Calculated properties

Sn4GaNi3La2 [P-4m2] / r2SCAN / reflectivity (450 nm): 46 % / reflectivity (550 nm): 48 % / reflectivity (633 nm): 49 % / reflectivity (650 nm): 49 %
Ir4Ca2GeSi3 [P-4m2] / r2SCAN / reflectivity (450 nm): 49 % / reflectivity (550 nm): 55 % / reflectivity (633 nm): 57 % / reflectivity (650 nm): 57 %
Pd3NiAs2 [Ibam] / r2SCAN / reflectivity (450 nm): 45 % / reflectivity (550 nm): 48 % / reflectivity (633 nm): 50 % / reflectivity (650 nm): 51 %
AuTe2Se [C2/m] / r²SCAN+rVV10 / reflectivity (450 nm): 81 % / reflectivity (550 nm): 81 % / reflectivity (633 nm): 82 % / reflectivity (650 nm): 82 %
ScMg3Pd2 [Pmc21] / r2SCAN / reflectivity (450 nm): 59 % / reflectivity (550 nm): 65 % / reflectivity (633 nm): 69 % / reflectivity (650 nm): 69 %
NiTa2Si [Amm2] / r2SCAN / reflectivity (450 nm): 45 % / reflectivity (550 nm): 47 % / reflectivity (633 nm): 51 % / reflectivity (650 nm): 51 %
PtLa2Se [P63/mmc] / r²SCAN+rVV10 / reflectivity (450 nm): 26 % / reflectivity (550 nm): 22 % / reflectivity (633 nm): 28 % / reflectivity (650 nm): 29 %
Ga4PtLa [Cmcm] / r2SCAN / reflectivity (450 nm): 59 % / reflectivity (550 nm): 62 % / reflectivity (633 nm): 64 % / reflectivity (650 nm): 64 %
In2ZnPt2NiZr3 [Amm2] / r2SCAN / reflectivity (450 nm): 51 % / reflectivity (550 nm): 55 % / reflectivity (633 nm): 56 % / reflectivity (650 nm): 56 %
In5Zn [C2/m] / r2SCAN / reflectivity (450 nm): 91 % / reflectivity (550 nm): 91 % / reflectivity (633 nm): 90 % / reflectivity (650 nm): 90 %
Pt4Sr2As2P [I-4m2] / r2SCAN / reflectivity (450 nm): 40 % / reflectivity (550 nm): 40 % / reflectivity (633 nm): 48 % / reflectivity (650 nm): 49 %
Zn6Ag5Sc [Immm] / r2SCAN / reflectivity (450 nm): 66 % / reflectivity (550 nm): 73 % / reflectivity (633 nm): 75 % / reflectivity (650 nm): 76 %